Simulation summary

With HSE, we obtain for TaS₂ (#166) a density of states within about 0.2 eV of the Fermi level of 0.424 states/eV per atom and a mean Fermi velocity of 6.265 10⁵ m/s.
With SCAN+rVV10, we obtain for TaPd2 (Immm) (-0.75% biaxial strain in the (100) plane) a density of states within about 0.2 eV of the Fermi level of 0.540 states/eV per atom, a mean Fermi velocity of 5.473 10⁵ m/s, an energy relative to the unstrained cell of 1.698 meV/atom and a mean in-plane stress, positive in tension of -2.344 GPa.
With r²SCAN, we obtain for Ta₂InC (#194) a density of states within about 0.2 eV of the Fermi level of 0.390 states/eV per atom.
With OFR2, we obtain for SrTiSb (I4/mmm) (+1% biaxial strain in the (110) plane) a density of states within about 0.2 eV of the Fermi level of 0.999 states/eV per atom, an energy relative to the unstrained cell of 1.402 meV/atom and a mean in-plane stress, positive in tension of 1.012 GPa.
Calculations on TiW₃B₄ (#25) with GGA-PBEsol yield a density of states within about 0.2 eV of the Fermi level of 0.340 states/eV per atom, a shear modulus (Hill average) of 222.4 GPa, a Young's modulus (Hill average) of 544.0 GPa, a Poisson's ratio (Hill average) of 0.223, a longitudinal speed of sound in a polycrystal of 6.900 km/s and a transverse speed of sound in a polycrystal of 4.120 km/s.
With LDA, we obtain for ordered Ag₂CdIn₀.₅Ga₀.₅ (#65) a density of states within about 0.2 eV of the Fermi level of 0.277 states/eV per atom.
Calculations on HfTiMoPd (P4mm) with LDA yield a density of states within about 0.2 eV of the Fermi level of 0.630 states/eV per atom and a mean Fermi velocity of 3.676 10⁵ m/s.
With GGA-PBEsol, we obtain for In₃AlAs₃Bi (#160) a density of states within about 0.2 eV of the Fermi level of 0.106 states/eV per atom, a shear modulus (Hill average) of 21.27 GPa, a Young's modulus (Hill average) of 56.06 GPa, an elastic constant C11 of 81.98 GPa, an elastic constant C12 of 37.43 GPa and an elastic constant C13 of 32.59 GPa.
With r²SCAN, we obtain for MgRuCuSn (F-43m) a density of states within about 0.2 eV of the Fermi level of 0.479 states/eV per atom, a mean Fermi velocity of 6.283 10⁵ m/s, a Drude plasma energy (mean over directions) of 5.953 eV and a resistivity times mean free path, ρλ (mean over directions) of 9.783 10⁻¹⁶ Ω m².
Calculations on TiPt₅P (#123) ([110], [001] shear strain component = +0.75%) with r2SCAN+rVV10 yield a density of states within about 0.2 eV of the Fermi level of 0.567 states/eV per atom, an energy relative to the unstrained cell of 0.165 meV/atom and a shear stress of 0.465 GPa.
With GGA-PBEsol, we obtain for ordered WSi₀.₅Ge₀.₅ (#65) (at the lattice parameters of Ti₂SiGe) a density of states within about 0.2 eV of the Fermi level of 0.779 states/eV per atom and a mean Fermi velocity of 5.366 10⁵ m/s.
Calculations on La₂AlTe (#63) with r²SCAN yield a density of states within about 0.2 eV of the Fermi level of 0.690 states/eV per atom.
Calculations on CaYIr2Ga (Imm2) (+4.5% shear strain between [001] and [100]) with GGA-PBEsol yield a density of states within about 0.2 eV of the Fermi level of 0.542 states/eV per atom, an energy relative to the unstrained cell of 5.914 meV/atom and a shear stress of 2.119 GPa.
Calculations on HfNiCuIn (F-43m) (-2% biaxial strain in the (001) plane) with optB86b-vdW yield a density of states within about 0.2 eV of the Fermi level of 0.426 states/eV per atom, a mean Fermi velocity of 4.268 10⁵ m/s, an energy relative to the unstrained cell of 4.978 meV/atom and a mean in-plane stress, positive in tension of -2.766 GPa.
Calculations on Ta₂NbVN₄ (#25) with GGA-PBEsol yield a density of states within about 0.2 eV of the Fermi level of 0.088 states/eV per atom, a shear modulus (Hill average) of 245.0 GPa, a Young's modulus (Hill average) of 595.1 GPa, a Poisson's ratio (Hill average) of 0.215, a longitudinal speed of sound in a polycrystal of 7.653 km/s and a transverse speed of sound in a polycrystal of 4.613 km/s.
With r²SCAN, we obtain for PtAu4 (I4/m) a density of states within about 0.2 eV of the Fermi level of 0.309 states/eV per atom.